* MgZn3O4 [P3m1], -1.5% biaxial strain in the (10-10) plane, other dimensions held: rigid-ion Morse (force field) strain energy 5.063 meV atom⁻¹, ⟨σ∥⟩ (tension positive) -4.759 GPa
* ZrTaTi2Si4 [Pmm2], at 9 GPa: revTPSS volume 15 Å³/atom